Simulation summary

Q: What does RPBE give for TaLi2SbO6 (space group P4/m)?
A: The theoretical minimum direct band gap is 2.397 eV.

Task: estimate the revPBE result for TaLaBa2O6 (space group R-3).
Answer: theoretical bandgap energy 3.7 eV